Compound & Symmetry & Case & Theory & Result \\
\hline
orthorhombic MgZn$_{3}$S$_{2}$Se$_{2}$ & Pmm2 & - & hybrid DFT (HSE06) & ΔH$_{f}$ -1.1 eV atom⁻¹ \\
C3H3BrN2O3 & P21/m & - & MS0 & calculated E$_{gap}$ 3.4 eV \\
RaAs2O6 & P-31m & +2.4% uniaxial strain along [1-100] & DFT (r2SCAN) & mean atomic volume 14 Å³/atom \\
trigonal Ni-Cu compound Ni$_{2}$Cu & P$\bar{3}$m1 & (0001) plane strained biaxially by +1.5% & DFT (LDA) & net magnetic moment μ 0.3 μ_B/atom \\
monoclinic lithium vanadium bromide LiVBr$_{4}$ & P2/m & 120° spin spiral & hybrid DFT (HSE06) & net magnetic moment μ 0.0 μ_B/atom \\
hexagonal gadolinium lutetium oxide GdLuO$_{3}$ & P6$_{3}$/mmc & in the unit cell of GdScO$_{3}$ & mTASK & net magnetic moment μ 1.4 μ_B/atom \\
tetragonal niobium zinc germanide NbZn$_{2}$Ge & P4/mmm & - & optB88-vdW & ΔH$_{f}$ -0.1 eV atom⁻¹ \\
TaRh3B & Pm-3m & - & DFT (LDA) & mean density of states in a window of roughly ±0.2 eV centred on E$_{F}$ 1.332 states/eV per atom \\